Calculated properties

1. Pt3Ni5Zr (space group #44): N12 (remark: doubtful: it includes the strain energy of another functional's geometry) E_mix (ref. ZrPt8 and ZrNi8, both I4/mmm) -56.39 meV per atom